At the DFT-HSE06 level, aluminum at the niobium position in monoclinic potassium metaniobate (KNbO3) (space group Pm) (1 in 8) (remark: doubtful: the cells may differ in a second way, such as a distortion that only some of them made, so their differences needn't come from the stated change) shows a computed widest gap near the Fermi level of 2.153 eV and a computed gap between filled and empty levels of 0.177 eV. According to DFT-HSE06, barium at the strontium position in double perovskite strontium aluminum tantalate (1 in 8) has a computed widest gap near the Fermi level of 5.169 eV and a computed gap between filled and empty levels of 5.169 eV. According to B3LYP, trigonal Cd3Mg3Se4Te2 (space group P3m1) has a computed widest gap near the Fermi level of 1.718 eV and a computed gap between filled and empty levels of 1.718 eV. According to DFT-r2SCAN, the neutral tellurium vacancy (site 2 of 8) in trigonal VMoW2Te8 (space group P3m1) (36-atom cell) has a computed widest gap near the Fermi level of 0.474 eV and a computed gap between filled and empty levels of 0.474 eV. At the DFT-HSE06 level, the neutral zinc vacancy (site 5 of 5) in orthorhombic Zn7CdSe2Te6 (space group Pmm2) (32-atom cell) shows a computed widest gap near the Fermi level of 1.880 eV and a computed gap between filled and empty levels of 0.000 eV. At the DFT-HSE06 level, iodine at the sulfur position in stannite copper cadmium tin sulphide (space group I-42m) (1 in 16) shows a computed widest gap near the Fermi level of 0.741 eV and a computed gap between filled and empty levels of 0.000 eV. Measurements on undoped Cu2CdSnS4 (stannite, I-42m) find a band gap of 1.29 eV (direct). At the DFT (LDA) level, the neutral sulfur vacancy (site 3 of 5) in monoclinic Zn4Mg2S5Se (space group Cm) (36-atom cell) shows a computed widest gap near the Fermi level of 2.103 eV and a computed gap between filled and empty levels of 2.103 eV. According to DFT-PBEsol, tellurium at the chlorine position in orthorhombic La2CN3Cl (space group Cmmm) (1 in 4) (remark: doubtful) has a computed widest gap near the Fermi level of 1.858 eV.